Simulation summary

- rutile TiO$_2$, $\mathrm{Cu_{Ti}}$ center, charge -2, spin 1/2, about C2h symmetry, nucleus: Ti with 6 O at 1.85 to 2.12 Å, 3.44 Å from the atom with the most spin, mean of 2 alike: DD-PBE0 on HSE06 geometries (remark: hardly checked against measurements for such a metal) isotropic HFCC of titanium-47 -1.06 MHz, anisotropic HFCC b(⁴⁷Ti) in A∥ = A$_{iso}$ + 2b -0.36 MHz